V₈SiGe₃ [P422, No. 89]; hybrid DFT (HSE06); calculated bandgap energy: 0.0 eV
CuAuIn2 [P4/mmm], at 10 GPa; hybrid DFT (HSE06) (remark: doubtful); avg. Fermi velocity v_F: 12.35 10⁵ m/s
SnGe5 [Cm]; GFN1-xTB (tight binding); average volume per atom: 26 Å3/atom
Ta₄Mo₃ [P6/mmm, No. 191]; RPA@r²SCAN; ΔE_f: 0.0 eV/atom
zirconium disulphide (ZrS₂) [P6₃mc, No. 186]; HSE06+D3(BJ); calculated lowest direct band-gap energy E_dir: 2.246 eV
YScO3 [R3c]; DFT (r2SCAN); average volume per atom: 13 Å3/atom
Ca₂RuIrGaSi [Pmm2, No. 25], +6.75% shear strain between [010] and [100]; rev-vdW-DF2 (remark: doubtful: the cell isn't fully relaxed); electronic density of states near the Fermi level (within about 0.2 eV): 0.344 states/eV per atom; total energy per atom referenced to zero strain: 20.89 meV/atom; shearing stress (τ): 4.769 GPa
AgScGeO₄ [I4̄, No. 82], on the lattice of AgAlGeO4; DFT-PBEsol (remark: without LO-TO splitting); highest optical phonon frequency at Γ: 812 cm-1
Ca₃As₂P [P6̄2m, No. 189], -1.5% uniaxial strain along [0001]; hybrid DFT (HSE06); calculated lowest direct band-gap energy E_dir: 1.536 eV; total energy per atom referenced to zero strain: 1.801 meV/atom; tension-positive uniaxial stress: -1.516 GPa
Zr₄RuCu [Cmmm, No. 65], +1% biaxial strain in the (100) plane; HISS; average volume per atom: 19 Å3/atom
TiNiGa [P6̄2m, No. 189]; MACE-MPA-0 (machine-learned potential); frequency of the lowest Γ-point optical mode (negative values denote imaginary frequencies): 115.4 cm-1
SnGeSeTe [P4mm, No. 99]; DFT (LDA); average volume per atom: 26 Å3/atom
Sn₂TaSe₄Te₂ [C2/m, No. 12]; r²SCAN+D3(BJ); incompressibility: 29 GPa
K₆B₂Sb₃As [P1, No. 1]; SevenNet-l3i5 (machine-learned potential); shear modulus (VRH average): 4.22 GPa; E_VRH: 11.44 GPa; highest zone-center phonon frequency of the computed cell: 1070 cm-1; Poisson's ratio ν_H in the Hill approximation: 0.355; longitudinal wave velocity of the polycrystalline aggregate: 2.619 km s⁻¹; transverse acoustic velocity v_T in polycrystalline form: 1.242 km s⁻¹
HfPtZn [P-62m]; DFT (r2SCAN); mass density: 14.26 g cm⁻³; avg. NN distance r_NN: 2.667 Å; a: 7.128 Å; c-axis length: 3.486 Å; average distance between Hf and its 11 nearest neighbours: 2.920 Å
ZnBiI [Cmcm, No. 63]; HSE06+D3(BJ); calculated lowest direct band-gap energy E_dir: 0.533 eV; hole effective mass m_h* harmonically averaged over directions: 0.155 m_0